Calculated properties

monoclinic Sn$_2$RhMg (P2$_1$/c) was studied in DFT-r2SCAN, where its magnetic moment equals 0.00 μB per atom.

Within DFT-r2SCAN, triclinic Mo$_7$TeO$_{24}$ (P1) is found to have a magnetic moment of 0.00 μB per atom.